DFT results

(11$\bar{1}$)-oriented WLuO$_4$ surface (P2/c, #13) / r2SCAN+U+rVV10 / ionization energy 5.11 eV
(02$\bar{2}$1)-oriented Zr$_6$CN$_3$ surface (R3, #146) / r2SCAN meta-GGA / surface energy σ 2.25 J/m²
AgCuPt$_2$Sr$_5$Sb$_4$Cl$_2$ (R3m, #160) / r2SCAN+rVV10 / bulk modulus B$_0$ 54 GPa
HfSc$_2$MgTe$_6$ (P$\bar{3}$1m, #162) / r2SCANh / net magnetization 0.00 μ_B/atom
HfSc$_{22}$EuTe$_{12}$S$_{24}$ (Pmm2, #25) / r2SCAN+rVV10 (remark: the magnetic order is undecided) / net magnetization 0.12 μ_B/atom
GaInCd$_2$Ge$_2$N$_6$ (P1, #1) / r2SCAN meta-GGA / E$_b$ (hydrogenic donor) 15.0 meV / effective Bohr radius of a hydrogenic donor 41.7 Å / static permittivity ε$_s$ in the screened Coulomb potential of a point charge 11.5
GaZn$_2$RbS$_4$ (C2/c, #15) / r2SCAN meta-GGA / shear modulus of elasticity 22 GPa / tensile modulus 57 GPa
Y2HfS5 (C2/c) / HSE06 hybrid DFT / calculated band gap 2.70 eV
Ca$_6$GeO$_8$ (Fm$\bar{3}$m, #225) / HSE06 hybrid DFT / calculated min. direct gap 4.38 eV / density 3.53 g/cc / ΔE vs. competing phases 72 meV/atom
(100)-oriented Mo$_3$Rh$_2$O$_{12}$ surface (Pbcn, #60) / r2SCAN+U / E$_{ad}$ of NH$_3$ on a metal(loid) cation -2.37 eV
VBiCa$_2$O$_6$ (Cmc2$_1$, #36) / derived from HSE06, and from the study of self-trapping (r2SCAN, with the carrier's self-interaction removed), with any spin-orbit correction / calculated energy gap, corrected for any spin-orbit coupling, minus the depth of the self-trapped electron state below the CBM 2.08 eV
Hf$_6$Sc$_8$N$_9$ (R3m, #160) / r2SCAN meta-GGA / density 8.09 g/cc / ΔE vs. competing phases 42 meV/atom / crystal binding energy relative to isolated atoms 6.61 eV atom⁻¹ / density of states at the Fermi level 0.30 per eV per atom